DFT results

Within transition-state theory on optB88-vdW//r2SCAN+rVV10, HfCl4 adsorbed on a full inhibitor layer of phenol (bound by phenol + OH* → C6H5O* + H2O; 4.1 per nm²) on amorphous SiO2 with 4.1 OH per nm² (1.45 nm² cell, gas at 10 Pa) (remark: not checked against measurements; one patch of a glass that a learned potential made; the slab has a lower form; with estimated vibrations) is found to have a log10 of the equilibrium fractional coverage by the intact molecule at 250 °C, ignoring reactions of -6.6. The reaction [C6H6N]* + Ru(cymene)(chd) → [C6H6N]Ru(cymene)* + chd (Ru(cymene)(chd) = (1,3-cyclohexadiene)(p-cymene)ruthenium) at a full inhibitor layer of aniline (bound by aniline → C6H6N* + ½ H2; 4.5 per nm²) on pristine TiN(100) (10 Pa gas pressure, 1.78 nm² cell) was studied in transition-state theory on rev-vdW-DF2//r2SCAN+rVV10 (remark: not checked against measurements; from a constrained structure, not a true saddle; the final products' energy is unknown; with estimated vibrations), where its log10 of the net rate per site in s⁻¹ at 150 °C, ignoring competing reactions equals -74.9, its log10 of the net rate per site in s⁻¹ at 250 °C, ignoring competing reactions equals -61.1 and its log10 of the net rate per site in s⁻¹ at 350 °C, ignoring competing reactions equals -51.6. Within r2SCAN+rVV10, the reaction Si(OH)(OtBu)3 → Si(OH)(OtBu)2* + OtBu* (Si(OH)(OtBu)3 = tris(tert-butoxy)(hydroxy)silane) at a full inhibitor layer of aniline (bound by aniline → C6H6N* + ½ H2; 2.7 per nm²), less one molecule per cell, on bare W(110) slab (1.48 nm² supercell) (remark: not checked against measurements) is found to have an E(adsorbed products) − E(separated reactants) of 0.15 eV. The reaction O-H* + Hf(MeCp)2Me(OMe) → O-Hf(MeCp)2(OMe)* + CH4 (Hf(MeCp)2Me(OMe) = methoxo(methyl)bis(methylcyclopentadienyl)hafnium) at a full inhibitor layer of ethanol (bound by EtOH + OH* → C2H5O* + H2O; 5.9 per nm²) on a-HfO2 (6.7 OH/nm²) (10 Pa gas pressure, 1.19 nm² cell) was studied in transition-state theory on optB88-vdW//r2SCAN+rVV10 (remark: not checked against measurements; a higher saddle may lie on the way; a surface atom is drawn up, over an unknown barrier; an unconfirmed saddle; one patch of a glass that a learned potential made; with estimated vibrations), where its common logarithm of the forward reaction rate coefficient (per second, from the adsorbed state) at 250 °C equals -21.3. Within transition-state theory on rev-vdW-DF2//r2SCAN+rVV10, the reaction [C6H17N2Si]* + Ru(acac)3 → acac* + [C6H17N2Si]Ru(acac)2* (Ru(acac)3 = tris(acetylacetonato)ruthenium) at a full inhibitor layer of bis(dimethylamino)dimethylsilane (bound by SiMe2(NMe2)2 → SiC6H17N2* + ½ H2; 1.9 per nm²) on bare Ru(0001) slab (10 Pa gas pressure, 1.57 nm² cell) (remark: not checked against measurements; from a constrained structure, not a true saddle; with estimated vibrations) is found to have a common logarithm of the forward reaction rate coefficient (per second, from the adsorbed state) at 250 °C of -22.7.